Simulation summary

We ran r²SCAN on Sr2PdPt4Sn3 (P-4m2) and found that its optical dielectric constant (real part, 633 nm) is -6.4 and its optical dielectric constant (imaginary part, 633 nm) is 14.
When monoclinic SrNiRu2O8 (C2/m) is calculated with r2SCAN+U, the principal component of the electric field gradient at the strontium site is -9.96 ×10²¹ V/m², the η of the EFG at Sr is 0.30, the absolute value of eQV_zz/h at the strontium nucleus is 73.5 MHz, the highest Sr NQR frequency is 12.2 MHz, the principal component of the electric field gradient at the nickel site is -2.42 ×10²¹ V/m² and the η of the EFG at Ni is 0.02.
When UMoB4 (Pbam) is calculated with r²SCAN, the volume per atom is 10.6 A^3/atom.
When orthorhombic Sr2LaIn3 (Cmmm) is calculated with r²SCAN, the Fermi-level DOS projected onto Sr 4d orbitals (per eV per Sr atom) is 0.31, the Fermi-level DOS projected onto La 5d orbitals (per eV per La atom) is 0.62, the Fermi-level DOS projected onto La 4f orbitals (per eV per La atom) is 0.089, the Fermi-level DOS projected onto In 5s orbitals (per eV per In atom) is 0.037 and the Fermi-level DOS projected onto In 5p orbitals (per eV per In atom) is 0.44.
When tetragonal Bi4O4ICl3 (P4mm) is calculated with r2SCAN+rVV10, the electron effective mass m* is 0.40 m0.
When monoclinic ZnRuO4 (P2/c) is calculated with r²SCAN, the Pugh ratio (K/G) is 2.62, the speed of sound (longitudinal) is 6.37 km/s, the transverse sound velocity is 3.20 km/s, the mean sound velocity v_m is 3.59 km/s, the θ_Debye is 486 K and the κ_ph,min is 1.5 W m⁻¹ K⁻¹.
We ran r2SCAN shifted to the HSE06 gap on rhombohedral RaCN2 (R-3m) and found that its RI (long-wavelength limit) is 1.78, its electronic contribution to the dielectric constant is 3.15, its RI at 589 nm is 1.81, its optical anisotropy Δn in the long-wavelength limit is 0.403, its Δn at 589 nm is 0.441 and its ν_d is 32.
When Cr2MnNi9 (P4/mmm) is calculated with r²SCAN, the distance between the nearest chromium and nickel atoms is 2.49 Å, the minimum Ni–Ni interatomic distance is 2.49 Å and the distance between the nearest manganese and nickel atoms is 2.50 Å.